Simulation summary

CaNiMnO(PO4)2 [No. 62] by r2SCAN+U -> b-axis electron effective mass 0.33 m_e, effective electron mass in the a direction 8.8 m_e, conduction-band effective mass along c 15 m_e
SrAu2SiSe4 [I222] by r2SCAN+rVV10 -> effective electron mass in the a direction 0.21 m_e, conduction-band effective mass along c 0.29 m_e, b-axis electron effective mass 0.31 m_e
C9H5AsS2 [No. 14] by r2SCAN+rVV10 -> b-axis electron effective mass 1.0 m_e, me* (11° from [101]) 8.6 m_e, me* (13° from [10−1]) 17 m_e
KAgSn2Br6 [No. 1] by r2SCAN+rVV10 -> me* (5° from [11−1]) 0.37 m_e, me* (10° from [101]) 1.2 m_e, me* (18° from [1−1−1]) 2.9 m_e
Li2FeGaO4 [No. 10] by r2SCAN+U -> b-axis electron effective mass 0.78 m_e
KLiZnH4 [No. 173] by r²SCAN -> electron effective mass in the ab plane 0.81 m_e, conduction-band effective mass along c 2.6 m_e
AcAsO3 [No. 11] by r²SCAN -> me* at 12° from the (100) plane normal 1.1 m_e, b-axis electron effective mass 1.3 m_e, electron effective mass in a direction tilted 12 degrees from the c axis 2.3 m_e
BaV2O6 [No. 21] by r²SCAN -> b-axis electron effective mass 2.1 m_e, effective electron mass in the a direction 4.4 m_e, conduction-band effective mass along c 13 m_e
CsPmSnS3 [P21/m] by r2SCAN+rVV10 -> b-axis electron effective mass 0.20 m_e, electron m* at 10° relative to the a axis 2.7 m_e, electron effective mass in a direction tilted 10 degrees from the perpendicular to the ab plane 3.1 m_e
CaHAsO4 [No. 13] by r²SCAN -> electron m* at 24° relative to the a axis 0.46 m_e, b-axis electron effective mass 0.48 m_e, me* (17° from [101]) 0.53 m_e
Na2Hg2IrO6 [C2/m] by r²SCAN -> electron effective mass in a direction tilted 16 degrees from the c axis 8.4 m_e, b-axis electron effective mass 12 m_e, me* at 16° from the (100) plane normal 31 m_e
Ba4Ag4Si2Te9 [No. 55] by r2SCAN+rVV10 -> b-axis electron effective mass 0.25 m_e, conduction-band effective mass along c 0.32 m_e, effective electron mass in the a direction 1.7 m_e
RaGaAtO6 [P312] by r²SCAN -> electron effective mass in the ab plane 0.57 m_e, conduction-band effective mass along c 0.75 m_e
SrLaCuTe3 [No. 63] by r2SCAN+rVV10 -> effective electron mass in the a direction 0.36 m_e, conduction-band effective mass along c 1.0 m_e, b-axis electron effective mass 1.1 m_e
RaB2C2 [No. 140] by r²SCAN -> electron effective mass in the ab plane 0.61 m_e, conduction-band effective mass along c 1.4 m_e
LiSmS2 [No. 166] by r²SCAN -> electron effective mass in the ab plane 0.45 m_e, conduction-band effective mass along c 0.53 m_e
C4H5N5O2 [No. 14] by r2SCAN+rVV10 -> electron effective mass in a direction tilted 3 degrees from the c axis 4.2 m_e, me* at 3° from the (100) plane normal 9.5 m_e, b-axis electron effective mass 17 m_e
NaGeSe2 [No. 10] by r2SCAN+rVV10 -> b-axis electron effective mass 0.13 m_e, me* at 6° from the (100) plane normal 0.29 m_e, electron effective mass in a direction tilted 6 degrees from the c axis 0.43 m_e
AgBSe2 [No. 15] by r2SCAN+rVV10 -> electron effective mass in a direction tilted 15 degrees from the c axis 0.47 m_e, me* at 15° from the (100) plane normal 0.64 m_e, b-axis electron effective mass 0.90 m_e
Tl2MnZr2Te6 [No. 12] by r2SCAN+rVV10 -> effective electron mass in the a direction 0.35 m_e, b-axis electron effective mass 1.6 m_e, me* (⊥ ab) 2.8 m_e
AgAuSe4 [No. 13] by r²SCAN -> electron m* at 14° relative to the a axis 0.19 m_e, electron effective mass in a direction tilted 14 degrees from the perpendicular to the ab plane 0.34 m_e, b-axis electron effective mass 0.79 m_e
Ge3H [No. 166] by r2SCAN+rVV10 -> electron effective mass in the ab plane 0.075 m_e, conduction-band effective mass along c 3.5 m_e
CuMo3O10·H2O [No. 62] by r²SCAN -> effective electron mass in the a direction 3.8 m_e, b-axis electron effective mass 5.5 m_e, conduction-band effective mass along c 36 m_e
CsCuZnTe2 [No. 67] by r2SCAN+rVV10 -> conduction-band effective mass along c 0.25 m_e, effective electron mass in the a direction 0.29 m_e, b-axis electron effective mass 36 m_e
MnInO3 [P63/mmc] by r2SCAN+U -> electron effective mass in the ab plane 0.98 m_e, conduction-band effective mass along c 0.53 m_e
AgPbBiCl6 [No. 163] by r2SCAN+rVV10 -> electron effective mass in the ab plane 1.3 m_e, conduction-band effective mass along c 0.63 m_e
Eu(NO3)(OH)2 [P21] by r2SCAN+rVV10 -> b-axis electron effective mass 31 m_e
K2Ca2BiP [No. 99] by r2SCAN+rVV10 -> electron effective mass in the ab plane 0.24 m_e, conduction-band effective mass along c 0.35 m_e
RaCuSi2O6 [No. 139] by r²SCAN -> electron effective mass in the ab plane 36 m_e
Ag2HfF8 [No. 164] by r²SCAN -> electron effective mass in the ab plane 14 m_e, conduction-band effective mass along c 0.38 m_e
Cs3Y2BiSe6 [No. 12] by r2SCAN+rVV10 -> electron effective mass in a direction tilted 13 degrees from the perpendicular to the ab plane 0.53 m_e, b-axis electron effective mass 0.57 m_e, electron m* at 13° relative to the a axis 0.64 m_e
C26H24CoN10O4S4 [No. 2] by r2SCAN+rVV10 -> me* (11° from [110]) 5.1 m_e, me* (18° from [011]) 18 m_e, me* (23° from [1−11]) 39 m_e